Computed values

DFT (r2SCAN) run on Li2La2Ti3O10 (I4/mmm), (101) surface, ending in O over La, from the bulk band edges finished: VBM depth below vacuum = 5.10 eV